Task: estimate the PET-OMat-S (machine-learned potential) result for AlB₄N₅ in Imm2.
Answer: Debye characteristic temperature from elastic data 1493 K

Task: estimate the GGA-PBEsol result for MgCd2Zn2Te5 in I-4m2.
Answer: Debye characteristic temperature from elastic data 184.3 K

Q: What does GGA-PBEsol give for Rb₂CdO₂ in I4/mmm?
A: The Debye characteristic temperature from elastic data is 190.7 K.

Q: What does GGA-PBEsol give for AgPdCuSn in I-4m2?
A: The Debye characteristic temperature from elastic data is 236.3 K.